compound, case, theory, remark, "O 1s BE (vs. E_vac of the adsorbate-free surface, one-point calibration to experiment) [eV]", O 1s core-level shift with respect to the substrate line [eV]
α-cristobalite SiO2(101) with 4.9 single silanols per nm², "O atom (in ClMoO2; bonded to Mo; accepting an H bond from O; one of 2 alike) of the adsorbed product of the step O-SiMe3* + MoO2Cl2 → O-MoO2Cl* + SiMe3Cl (earlier: SiMe3(NMe2) binds at O-H and loses NMe2 as HNMe2), coverage 0.61 per nm²", PBEsol ΔSCF on r²SCAN+rVV10 geometries, "its lab check passed, but had no case like this; the product may have lower forms", 537.28, -0.66